| Crystal | System | Theory | Remark | Result |
|---|---|---|---|---|
| the reaction Ir(CH2CHCH2)(CO)3* → Ir(CH2CCH2)(CO)3* + H* on Ir(111) precovered with 3.1 CH2CHCH2 per nm² | 1.61 nm² cell | r2SCAN+rVV10//rev-vdW-DF2 | the same calculation in rev-vdW-DF2 missed its lab check on clean surfaces' barriers; a bond is so stretched that an adsorbate may be little more than its pieces; a ligand is bound by another atom than usual; the barrier may be far too high, as the path may not begin at the reactant's lowest pose | activation barrier relative to the adsorbed reactant 0.36 eV |
| (101)-oriented alpha-cristobalite SiO2 with 4.9 Q3 Si-OH surface sites per nm² | band of the torsion of CH3 bonded to C (mixed with the skeletal bend at N bonded to two C and Hf; 2 modes per cell) at the reacting site after the step O-H* + Hf(NEt2)4 → O-Hf(NEt2)3* + HNEt2, cell area 1.6 nm² | r2SCAN+rVV10 | not checked against measurements; the product may have lower forms; less sure, as it couples to atoms that were held | infrared band strength per cell for out-of-plane polarisation 0.0 km/mol |
| Ga2O3 (amorphous) | Ga atom (neighbours O at 1.95, 2.00, 2.09, 2.32 and 2.34 Å; H at 1.55 Å; nearest metal Ga at 3.07 Å; 1.55 Å from the defect) at interstitial H (charge -1; as H on metal; nearest metals Ga at 1.6 Å, Ga at 2.8 Å, Ga at 2.9 Å, Ga at 3.0 Å and Ga at 3.2 Å) | HSE06 ΔSCF on r2SCAN geometries | not checked against measurements; a learned potential made the glass; usually not the lowest form at this charge; without the cell's charged background, about 0.2 eV higher per unit of positive charge | Ga 2p chemical shift in binding energy, referenced to the average of all Ga sites in the defect-free film -0.11 eV |
| the gas-phase dissociative electron attachment e⁻ + Pt(MeCp)HMe2 → Pt(MeCp)Me2 + H⁻ | - | r2SCAN-D4//ωB97X-D3(BJ) | not checked against measurements | thermodynamic threshold energy at 0 K 2.14 eV |
| amorphous Ga-Zn oxide (Ga:Zn = 1:5) | Zn atom (bonded to 4 O; 2.71 Å from the defect) at an O vacancy (charge +2; the missing O was bonded to 5 Zn; nearest metals Zn at 2.3 Å, Zn at 2.3 Å, Zn at 2.4 Å, Zn at 2.6 Å and Zn at 2.7 Å) | r²SCAN | not checked against measurements; a learned potential made the glass; includes a lasting rearrangement of the glass; without the cell's charged background, about 0.2 eV higher per unit of positive charge; with the core hole its sign may differ | initial-state Zn 1s binding energy relative to the average for zinc in the defect-free film 0.69 eV; initial-state ΔBE(Zn 1s) vs. the same atom without the defect 0.28 eV |
| interstitial boron impurity just beneath the (100) face of tungsten | 1.2 B/nm², most stable site at a depth of 2.15–4.3 Å | rev-vdW-DF2 | - | B vibrational frequency (lowest of three modes, frozen lattice) 614 cm⁻¹; B local vibrational mode (LVM) frequency, middle of three, host frozen 618 cm⁻¹; B local vibrational mode (LVM) frequency, highest of three, host frozen 1007 cm⁻¹ |
| the product complex of the gas-phase ligand exchange MoH2Cl3 + AlH3 → MoH3Cl2 + AlH2Cl | doublet | ωB97X-V | - | Hirshfeld charge of the first reactant fragment -0.09 e; spin density summed over the first reactant's atoms 0.97 |
| In2O3 (amorphous) | In atom (with a share of the trapped electrons; neighbours O at 2.12, 2.14, 2.22 and 2.25 Å; nearest metal In at 3.16 Å; 2.46 Å from the defect) at interstitial H (charge -1; as a hydroxyl; nearest metals In at 2.5 Å, In at 2.7 Å, In at 2.8 Å, In at 2.9 Å and In at 2.9 Å) | HSE06 on r2SCAN geometries | such values missed their lab check, which had only other elements; a learned potential made the glass; it may ionize in a larger cell; metals trap two of the electrons, and in HSE06 such forms are almost never as stable as charge +1; includes a lasting rearrangement of the glass | ¹¹⁵In quadrupolar coupling constant C_Q -142 MHz; asymmetry η_Q of the quadrupole coupling tensor 0.62 |
| diffusive transport of silicon along the Σ3[1-10](112) symmetric tilt GB in copper (fcc) | - | GGA-PBEsol | the same calculation in r2SCAN missed its lab check | E_a along [1-10], with any defect formation energy included 1.34 eV; E_a along [11-1], with any defect formation energy included 1.62 eV; minimum activation energy over directions, referenced to bulk diffusion -0.52 eV; segregation-corrected activation energy difference, Q_gb + E_seg − Q_bulk (easiest direction) -0.67 eV |
| CH2 adsorbed on Ru(0001) with a precoverage of 5.9 C2H5 nm⁻² | surface cell area 1.02 nm² | r2SCAN+rVV10//rev-vdW-DF2 | the same calculation in rev-vdW-DF2 missed its lab check on clean surfaces; the layer rearranges into a higher form than its reference, and a lower one may exist | formation energy relative to CH4(g) and H2(g) 0.93 eV; adsorption energy relative to that on the clean surface (positive = destabilized) 0.56 eV |
| B1 MgO | N_O–Sc_Mg pair, energetically preferred configuration in each charge state | HSE | not checked against measurements | V_rel (q = 0) 6.8 Å^3; lower bound over defect orientations of the formation energy change per unit tensile biaxial strain in the (001) plane, defect charge 0 -99 meV/%; maximum dE_f/dε over defect orientations for biaxial tensile strain in the (001) plane, charge state 0 -90 meV/%; rate of change of the formation energy with uniaxial-stress tensile strain along [110], q = 0, lowest value over orientations -47 meV/%; maximum ∂E_form/∂ε over orientations, uniaxial tension along [110] with lateral relaxation, charge state 0 -43 meV/% |
| anatase-type TiO2 with Ti-site co-doping by 2 In and 1 W per 16 formula units | most stable arrangement identified, C2 cell fully relaxed at 0 GPa, ideal anatase axis convention with a ≤ b | DFT-LDA | not checked against measurements | unit cell parameter a 3.771 angstrom; b-axis length 3.771 angstrom; cell parameter along the c axis 9.731 angstrom; V per formula unit 34.60 Å^3; maximum deviation of the cell angles from 90° 0.1 deg |
| reaction Mo(acac)3* + O* → Mo(acac)2* + CH3C(O)2CHC(CH3)O* on Mo(110) precovered with 6.8 O per nm² | 1.75 nm² cell, acac: acetylacetonate | rev-vdW-DF2 | this method missed its lab check on clean surfaces' barriers; a lower path, on which other bonds change too, may exist | E_TS − E_IS, with the reactants adsorbed separately as the initial state 1.88 eV |
| clean (110) surface of InSb | reaction CBr4(g) → CBr3* + Br* (dissociative adsorption; CBr3 goes to the Sb atom and Br to the In atom) at two bonded surface atoms (bare In and bare Sb), 1.80 nm² surface cell | HSE06-D3(BJ)//r2SCAN+rVV10 | r2SCAN+rVV10 missed its lab check on barriers; its electronic state is in doubt | energy barrier from a local minimum to a saddle point, largest along the path 0.66 eV; saddle-point energy relative to the separated reactants -0.16 eV; reverse barrier height E_b,rev 2.37 eV |
| Na atom occupying an Mo site in amorphous Mo2C | averaged over sites | RPBE on r2SCAN geometries | not checked against measurements; a learned potential made the glass; only 1 site gave a value; sites were chosen for an easy hop of the host's atom | binding energy of the solute–V_Mo pair at neighbouring sites (positive = bound) 0.42 eV; migration energy for exchange with a neighbouring Mo vacancy 0.14 eV; ΔE_a vs Mo self-diffusion, vacancy hop (barrier difference − binding) -0.90 eV |
| monoclinic HfO2 | S_O–Ta_Hf pair, q = -1, S = 1, 3-coordinate O site, mean O–Hf distance 2.08 Å, near-C1 symmetry | PBEsol on HSE06 geometries | - | spin population summed over all Hf atoms 0.35 electrons; spin population summed over all O atoms 0.55 electrons; spin population summed over all S atoms 0.07 electrons; spin population summed over all Ta atoms 1.03 electrons |